Task: estimate the Stillinger-Weber (force field) result for ordered CdS0.5Se0.5 (P3m1) (at a pressure of 0.5 GPa).
Answer: lowest Γ-point phonon frequency excluding acoustic modes (imaginary reported as negative) 85.10 cm^-1

Q: What does PBEsol+D3 give for delafossite CuInO2 (under biaxial strain of -0.8% in the (11-20) plane)?
A: The lowest Γ-point phonon frequency excluding acoustic modes (imaginary reported as negative) is 112.4 cm^-1.

Task: estimate the r2SCAN result for wurtzite AlN (under biaxial strain of +1% in the (0001) plane).
Answer: lowest Γ-point phonon frequency excluding acoustic modes (imaginary reported as negative) 252.8 cm^-1 and mean electronic dielectric constant ε_∞ 4.224
Experimentally, unstrained AlN (P63mc) has an electronic permittivity of 4.6.

Q: What does LDA give for BiTe (Fm-3m) (+1% biaxial strain in the (110) plane)?
A: The lowest Γ-point phonon frequency excluding acoustic modes (imaginary reported as negative) is 101.0 cm^-1.

Q: What does MACE-MPA-0 (machine-learned potential) give for O7Sc3Ta (C2221)?
A: The lowest Γ-point phonon frequency excluding acoustic modes (imaginary reported as negative) is -87.00 cm^-1.

Task: estimate the LDA result for cubic Ag2O (Pn-3m) (under biaxial strain of +1.6% in the (001) plane, other dimensions fixed).
Answer: lowest Γ-point phonon frequency excluding acoustic modes (imaginary reported as negative) 32.93 cm^-1

Q: What does GFN1-xTB (tight binding) give for a 2D form of MoSe2 (+1.2% in-plane uniaxial strain perpendicular to the shortest lattice vector)?
A: The lowest Γ-point phonon frequency excluding acoustic modes (imaginary reported as negative) is 138.2 cm^-1.

Task: estimate the SevenNet-l3i5 (machine-learned potential) result for Co3GeIrSi3 (R3) (at a pressure of 10 GPa).
Answer: lowest Γ-point phonon frequency excluding acoustic modes (imaginary reported as negative) 119.0 cm^-1